Crystal; Symmetry; System; Functional; Result
Ba3PtZrSe3S3; Cc; K on Ba's site; the study of a defect (r2SCAN, against HSE06's band edges, with one trapped carrier's self-interaction removed); energy of formation of the defect with the Fermi energy at the gap centre, in the growth limit that favours it 0.05 eV
Ta4Nb4NiBeSi2; P4/nbm, tetragonal; -; r²SCAN; compression modulus 210 GPa
K3NaCu4Se4; Pmm2, orthorhombic; -; HSE06; "calculated E_g (direct) 2.47 eV; calculated electronic band gap E_g with SOC included 2.46 eV"
In2(CN2)3; R-3c, rhombohedral; -; the study of doping limits (r2SCAN, against HSE06's band edges); "n-type Fermi-level limit below E_C -0.36 eV; p-type doping limit above the VBM 1.38 eV"
OsGe; P213; -; r²SCAN; compression modulus 196 GPa
K4Cu2Te2S(110) slab; C2/c, monoclinic; -; r²SCAN; surface formation energy 0.27 J/m²
B2SO6; C2, monoclinic; -; r2SCAN+rVV10; E_form -1.94 eV atom⁻¹
Li8GeO6(10-10) slab; P6_3cm, hexagonal; -; r²SCAN; CH4 adsorption energy ΔE_ads in the molecular state from r2SCAN -0.15 eV
ZnTcO3F3; P21; -; HSE06; "calculated E_g (direct) 3.90 eV; calculated electronic band gap E_g with SOC included 3.81 eV"
MgIn2GeN4; I-42m, tetragonal; -; r²SCAN; calculated bandgap 1.23 eV
Cs8(SH)4(SeH)3F(110) slab; Pm, monoclinic; -; r2SCAN+rVV10; surface formation energy 0.25 J/m²
β-NbPd3(010) slab; -; -; r²SCAN; electron work function 4.77 eV